Crystal, Symmetry, Method, Result
VZn2Tl3F9, P-3m1, r²SCAN+U, average spin moment ms per V site including the moments it induces 3 Bohr magnetons
MnSr2BaS4, Cmcm, r2SCAN, average spin moment ms per Mn site including the moments it induces 4.93 Bohr magnetons
double perovskite OsPr2LiO6, -, r2SCAN, average spin moment ms per Os site including the moments it induces 3 Bohr magnetons
PtPd2CuO6, Cmmm, r2SCAN, average spin moment ms per Cu site including the moments it induces 0.89 Bohr magnetons
Co9VNb2, P4/mmm, r2SCAN, average spin moment ms per V site including the moments it induces 1.12 Bohr magnetons
NiCoP2O7, C2, r²SCAN+U, average spin moment ms per Ni site including the moments it induces 2 Bohr magnetons; average spin moment ms per Co site including the moments it induces 3 Bohr magnetons
FeLi2Br4, Cmmm, r²SCAN+U, average spin moment ms per Fe site including the moments it induces 4 Bohr magnetons
Li5MoO5, C2/m, r2SCAN, average spin moment ms per Mo site including the moments it induces 0.71 Bohr magnetons
TlCdMoF7, Cmcm, r²SCAN+U, average spin moment ms per Mo site including the moments it induces 2 Bohr magnetons
RuRh3Ba8O16, I4/mmm, r2SCAN, average spin moment ms per Ru site including the moments it induces 2.85 Bohr magnetons
Rh2Pd3Pt3, Immm, r2SCAN, average spin moment ms per Rh site including the moments it induces 1.16 Bohr magnetons
MnCa3O4, Cmmm, r²SCAN+U, average spin moment ms per Mn site including the moments it induces 5 Bohr magnetons